Task: estimate the DFT-r2SCAN result for the (Va_{As}–H_{i}) defect complex in zinc-blende AlAs (charge -2, atom: Al with 3 As at 2.49 to 2.61 Å and 1 Al at 2.67 Å, bonded to the defect's own Al).
Answer: ground-state q_Bader(Al) 1.04 e and Al Bader charge variation ΔQ with respect to the perfect lattice -0.95 e

Task: estimate the DFT-r2SCAN result for In_i in amorphous Ti35Al15N50 (atom relaxed after insertion at the largest voids, unweighted mean over sites) (remark: this method missed its lab check; a learned potential made the glass; other atoms move most in some hops; single hops understate the barrier to diffusion).
Answer: migration barrier of the lowest-energy single hop, relative to its starting site 1.40 eV and saddle-point solution energy of the lowest-barrier hop vs. bulk In 3.81 eV

Q: What does r2SCAN+rVV10 give for a free-standing (001) slab of polar orthorhombic (Pca21) ZrO2 with 3 cation layers (polar axis ∥ c, adsorbate-free) (remark: not checked against measurements; it may have no barrier to the lower form; only metastable)?
A: The vacuum level step across the film (positive-polarization side minus negative-polarization side) is -2.25 eV.

Q: What does r2SCAN+rVV10//rev-vdW-DF2 give for the reaction 3/7 Mo5Si3(s) + Si3H8(g) → 15/7 MoSi2(s) + 4 H2(g) (remark: not checked against measurements)?
A: The reaction energy (electronic) is -2.49 eV, the Gibbs reaction energy at 200 °C, all gases at 1 bar each is -3.85 eV, the Gibbs reaction energy at 300 °C, all gases at 1 bar each is -4.09 eV and the Gibbs reaction energy at 400 °C, all gases at 1 bar each is -4.35 eV.

Q: What does DFT-HSE06 give for H_i in a-In-Si-Zn-O (In:Si:Zn = 3:1:2) (remark: a learned potential made the glass; the activation energy is too high, to judge by measurements on In-Ga-Zn oxides)?
A: The standard deviation over samples of the long-range migration barrier from the deepest site, charge +1 is 0.12 eV.

Task: estimate the RPBE//r2SCAN+rVV10 result for the reaction O-SiH2(NEt2)* + H2O + H2O → O-SiH2(OH)* + HNEt2 + H2O (co-reactant's ligand exchange; following O-H* + SiH2(NEt2)2 → O-SiH2(NEt2)* + HNEt2; the grafted Si is bonded to one O of the surface) on hydroxylated α-cristobalite SiO2(101) with 4.9 single silanols per nm² (A = 1.63 nm² per surface cell) (remark: r2SCAN+rVV10 missed its lab check on barriers; a higher saddle may lie on the way).
Answer: ΔE‡_rev, largest rise from a minimum to a saddle 1.29 eV

Task: estimate the DFT-r2SCAN result for an O atom (bonded to 1 In, 1 Ga and 2 Zn at 1.84 to 2.21 Å) in amorphous In-Ga-Zn oxide (In:Ga:Zn = 2:1:2) (defect-free, quenched sample 6) (remark: such values missed their lab check; a learned potential made the glass).
Answer: ¹⁷O quadrupolar coupling constant C_Q -2.33 MHz and EFG asymmetry parameter η 0.11

Q: What does DFT-r2SCAN give for Cl on Se's site next to In on Zn's site in zinc-blende ZnSe [F-43m] (charge 0)?
A: The average Bader charge of 2 Se atoms 4.2 Å from the defect center is -0.79 e, the average Bader charge of 2 Se atoms 4.5 Å from the defect center is -0.79 e, the average Bader charge of 2 Zn atoms 4.6 Å from the defect center is 0.79 e, the QTAIM charge of a single Zn atom 4.8 Å away from the defect centre is 0.80 e and the QTAIM charge of a single Zn atom 5.1 Å away from the defect centre is 0.81 e.

Q: What does PBEsol (partly with r2SCAN force constants) + T-matrix and Boltzmann transport give for the Au_{Ga} defect in alpha-GaN (defect charge -2, conc. 1E20 cm-3, w/o free-carrier scattering, directional avg.) (remark: the same calculation in r2SCAN missed its lab check on dopants that give free carriers; the defect's scattering is probably a little low; from a small supercell, whose images affect the defect strongly; rough, as an atom is too loosely held to be harmonic)?
A: The κL (300 K, boundary MFP 20 nm) is 14.6 W/(m K), the κL (300 K, boundary MFP 100 nm) is 29.7 W/(m K) and the κL (300 K, boundary MFP 1000 nm) is 46.7 W/(m K).

Task: estimate the DD-RSH-CAM result for interstitial Mn in MgZnSe2 [P-4m2] (an ordered alloy) (remark: a lower state may be missing; less sure for a partly filled d or f shell; this method missed its lab check).
Answer: (+/2+) thermodynamic transition level above the valence band edge 3.01 eV and (+/2+) thermodynamic transition level below the conduction band edge 0.74 eV

Task: estimate the RPBE at r2SCAN's lattice result for the (P_{Si}–O_{i}) defect complex in 4H-SiC (4H polytype, charge -1, Cs symmetry, local vibrational mode: the 2nd highest of 5, mostly of atoms other than the defect's O and P, in a phonon gap) (remark: its lab check passed, but had no case like this).
Answer: harmonic frequency 673 cm⁻¹

Task: estimate the G0W0@ωB97X-D3(BJ)//ωB97X-D3(BJ) result for gaseous SiMe3(iBu) (name: isobutyltrimethylsilane).
Answer: EB of occupied level 13 (numbered from the HOMO, degenerate levels grouped) 18.7 eV